Computed values

We ran mBJ on substitutional oxygen on the nitrogen site (site 2 of 4) in alpha-Ge₃N₄ (site fraction 1/16) and found that its computed widest band gap in the vicinity of the Fermi level is 2.808 eV and its computed ε(lowest unoccupied) − ε(highest occupied) is 0.000 eV.

We ran DFT (PBEsol) on a (001)-oriented film of LaC₂ (film thickness ~13 Å) and found that its work function Φ is 4.11 eV.

We ran PBE+D3(BJ) on neutral selenium on the tellurium site in hexagonal WSeTe (space group P6̄m2, no. 187) (24-site supercell) and found that its average outward displacement of the defect's nearest neighbors is -0.037 Å and its maximum change in position of a host atom is 0.039 Å.

We ran DFT (r2SCAN) on Cs3V2CrF12 (space group Amm2) (remark: doubtful: it includes the strain energy of another functional's geometry) and found that its formation energy per atom is -3.21 eV atom⁻¹.

We ran hybrid DFT (HSE06) on a 2D form of monoclinic ordered HfS₁.₅Se₀.₅ (space group Cm, no. 8) (1L nanosheet) and found that its electron affinity is 4.91 eV.

When a (010)-oriented surface of rhombohedral ordered CdSe₀.₂Te₀.₈ (space group R3m, no. 160) (9.1 Å thick film) is calculated with DFT (PBE), the ionisation energy is 5.25 eV.

We ran PET-OMat-S (machine-learned potential) on a neutral missing tungsten atom in tetragonal WSi₂ (space group I4/mmm, no. 139) (27-atom supercell, W-rich conditions) and found that its energy of formation is 3.44 eV.

We ran DFT (PBE) on a (112̄0)-oriented surface of trigonal GaInAsP (space group P3m1, no. 156) (8.3 Å thick film) and found that its electron affinity is 3.90 eV.

We ran DFT (PBEsol) on substitutional gallium on the zirconium site in cubic ZrBaO₃ (space group Pm3̄m, no. 221) (site fraction 1/8) and found that its unit-cell parameter a is 4.171 Å, its mean distance between the dopant and its 6 nearest neighbours is 2.058 Å and its relative change in volume per atom is -1.379 %.

When Sb substituting for Mo (site 1 of 2) in NbWMo2S8 (space group Pmm2) (1 in 4) is calculated with rev-vdW-DF2, the energy of substitution is 4.67 eV.

When a (001)-oriented surface of cubic MnSe (space group Fm3̄m, no. 225) (5.2 Å thick film) is calculated with DFT (PBE) (remark: not the ground state; doubtful: it includes the strain energy of another functional's geometry), the surface formation energy is 0.08 J/m^2.

We ran DFT (PBEsol) on the (100) surface of CuSbS2 (space group Pnma) (12.0 Å film) and found that its ionisation energy is 5.11 eV. Experimentally, CuSbS2 (Pnma) has an ionisation energy of 4.98 eV (surface cleaned in vacuo, no thermal treatment, Sb- and S-rich surface, XPS).

We ran r2SCAN+SOC on tetragonal Th₄AsP₃Te₄ (space group I4̄2m, no. 121) (remark: doubtful: the cell and its end members may not have kept one structure) and found that its excess enthalpy over a mechanical mixture of P4/nmm ThAsTe and P4/nmm ThPTe is 2.301 meV per atom.

When a 2D form of monoclinic ordered Sb₂Se₀.₅Te₂.₅ (space group P2/m, no. 10) (3 layers thick) is calculated with r2SCAN+D3(BJ), the electron affinity is 4.35 eV.

When CdI2-type NiO₂ is calculated with HSEsol, the computed direct gap Eg,dir is 2.389 eV.

When monoclinic NbVC₂ (space group C2/m, no. 12) is calculated with DFT (PBEsol), the V/N is 9.9 Å3/atom.

We ran DFT (PBEsol) on tetragonal TaTi₂ScO₈ (space group I4̄, no. 82) and found that its computed electronic band gap is 2.82 eV.

When a neutral missing indium atom in tetragonal AlIn₂As₃ (space group I4̄m2, no. 119) (30-atom host supercell, chemical potentials taken from the elemental phases) is calculated with MACE-MPA-0 (machine-learned potential), the energy of formation is 2.15 eV.

When tetragonal NbCrO₄ (space group I4₁md, no. 109) is calculated with DFT (PBEsol), the V/N is 10.7 Å3/atom.

When the (100) surface of Ga2AlAs2Sb (space group I-4m2) (4.2 Å film) is calculated with MS2, the computed direct gap Eg,dir is 1.187 eV.

When monoclinic AlGaInN₃ (space group P2₁, no. 4) is calculated with DFT (PBE), the harmonic mean of the directional hole effective masses is 0.488 m0.

We ran PW91 on substitutional aluminum on the tin site in hexagonal SnNaP (space group P6₃mc, no. 186) (site fraction 1/8) (remark: doubtful: it includes the strain energy of another functional's geometry) and found that its energy of substitution is 0.13 eV.

When orthorhombic NbVO₄ (space group Pmma, no. 51) is calculated with DFT (PBEsol), the formation energy per atom is -2.49 eV atom⁻¹.

We ran DFT (PBE) on a (100)-oriented surface of tetragonal AlCuAg (space group I4mm, no. 107) (11.0 Å thick film) and found that its surface formation energy is 1.25 J/m^2.